DFT results

DD-PBE0 on HSE06 geometries gives a nickel-for-hafnium substitution in monoclinic HfO2 (No. 14) (charge +2, spin 1, about C1 symmetry, nucleus: Hf with 7 O at 2.02 to 2.33 Å, 2.33 Å from the atom with the most spin) (remark: hardly checked against measurements for such a metal; a lower, rearranged state exists; the isotropic part lacks core polarization) a ¹⁷⁷Hf isotropic hyperfine parameter a_iso of -13.5 MHz and a dipolar ¹⁷⁷Hf hyperfine coupling constant T (A∥ = a_iso + 2T) of 0.47 MHz.